Calculated properties

[r2SCAN+rVV10] tetragonal (P42/nmc) Hf0.5Zr0.5O2 with Sc on 12.5% of the cation sites and compensating vacancies on 3.12% of the O sites, stress-free, one quasi-random Hf14Zr14Sc4O62 cell: average Born effective charge of Sc = 3.91 e, average Born effective charge of Hf = 5.28 e, average Born effective charge of Zr = 5.37 e, average Born effective charge of O = -2.66 e
[r2SCAN+rVV10] polar orthorhombic ZrO2 (space group Pca2_1) with 9.38% of the cations replaced by Sc and 9.38% by V, fully relaxed, single Zr26Sc3V3O64 SQS: average Born effective charge of Sc = 4.09 e, average Born effective charge of Zr = 5.42 e, average Born effective charge of V = 5.57 e, average Born effective charge of O = -2.65 e
[r2SCAN+rVV10] tetragonal (P42/nmc) HfO2 with Sc on 6.25% of the cation sites and compensating vacancies on 1.56% of the O sites, clamped to the polar phase's (111) plane at +3% biaxial strain, in its own lowest orientation, one quasi-random Hf30Sc2O63 cell (remark: the tetragonal cell is distorted, and is tetragonal only on average): average Born effective charge of Sc = 3.85 e, average Born effective charge of Hf = 5.15 e, average Born effective charge of O = -2.57 e
[r2SCAN+rVV10] Pca21-phase HfO2 with scandium on 6.25% of its cation sites, 1.56% of its O sites vacant to compensate and a further 3.12% vacant without compensation, fully relaxed, single Hf30Sc2O61 SQS: average Born effective charge of Sc = 4.03 e, average Born effective charge of Hf = 5.09 e, average Born effective charge of O = -2.63 e
[r2SCAN+rVV10] m-phase ZrO2 (P21/c) containing scandium at 6.25% and tantalum at 6.25% of all cations, fully relaxed, single Zr28Sc2Ta2O64 SQS: average Born effective charge of Sc = 4.03 e, average Born effective charge of Zr = 5.31 e, average Born effective charge of Ta = 6.32 e, average Born effective charge of O = -2.65 e
[r2SCAN+rVV10] Pca2₁ HfO2 with 18.8% Sc on cation sites, compensated by vacancies on 4.69% of O sites, fully relaxed, single Hf26Sc6O61 SQS (remark: the polar phase is strongly distorted; a more distorted form of the stress-free polar phase is lower): average Born effective charge of Sc = 3.93 e, average Born effective charge of Hf = 5.14 e, average Born effective charge of O = -2.58 e
[r2SCAN+rVV10] tetragonal (P42/nmc) ZrO2 with Sc on 6.25% of the cation sites, compensating vacancies on 1.56% of the O sites and uncompensated vacancies on 1.56% of the O sites, stress-free, one quasi-random Zr30Sc2O62 cell: average Born effective charge of Sc = 4.03 e, average Born effective charge of Zr = 5.37 e, average Born effective charge of O = -2.73 e
[r2SCAN+rVV10] Sc-substituted m-phase Hf0.5Zr0.5O2 (P21/c) with a Sc cation fraction of 6.25% and a compensating O-vacancy fraction of 1.56%, lattice-matched to the polar phase's (001) plane under -1% biaxial strain, own minimum-energy orientation, cation disorder from a single Hf15Zr15Sc2O63 SQS: average Born effective charge of Sc = 3.90 e, average Born effective charge of Hf = 5.15 e, average Born effective charge of Zr = 5.24 e, average Born effective charge of O = -2.60 e
[r2SCAN+rVV10] m-phase Hf0.5Zr0.5O2 (P21/c) containing scandium at 12.5% and tantalum at 12.5% of all cations, fully relaxed, single Hf12Zr12Sc4Ta4O64 SQS: average Born effective charge of Sc = 3.97 e, average Born effective charge of Hf = 5.21 e, average Born effective charge of Zr = 5.28 e, average Born effective charge of Ta = 6.24 e, average Born effective charge of O = -2.60 e
[r2SCAN+rVV10] tetragonal (P42/nmc) HfO2 with Sc on 12.5% of the cation sites and Ta on 12.5% of the cation sites, stress-free, one quasi-random Hf24Sc4Ta4O64 cell (remark: the tetragonal cell is distorted, and is tetragonal only on average): average Born effective charge of Sc = 4.00 e, average Born effective charge of Hf = 5.27 e, average Born effective charge of Ta = 6.11 e, average Born effective charge of O = -2.61 e
[r2SCAN+rVV10] P42/nmc-phase HfO2 whose cation sites are 12.5% Sc and whose O sites are 3.12% vacant, the vacancies compensating the dopant, lattice-matched to the polar phase's (111) plane under +2% biaxial strain, own minimum-energy orientation, cation disorder from a single Hf28Sc4O62 SQS (remark: the tetragonal cell is distorted, and is tetragonal only on average): average Born effective charge of Sc = 3.87 e, average Born effective charge of Hf = 5.16 e, average Born effective charge of O = -2.58 e